* InGaZnO4 with an amorphous structure, O atom (bonded to 2 Ga and 1 Zn; 2.96 Å from the defect) at interstitial H (charge -1; as H on metal; nearest metals Zn at 1.7 Å, Ga at 1.7 Å, Zn at 2.7 Å, Ga at 3.2 Å and Ga at 3.2 Å): LAK on r2SCAN geometries (remark: such values missed their lab check; a learned potential made the glass; usually not the lowest form at this charge) NQCC C_Q for ¹⁷O 5.64 MHz